First-principles data

Crystal & Space group & Functional & Energy of mixing ΔE_mix (reference states: Mo3Ir and Mo3Co, both in space group Pm-3n) [meV per atom] \\
\hline
Mo6CoIr & Pm-3 & PET-OMat-S (machine-learned potential) & 0.854 \\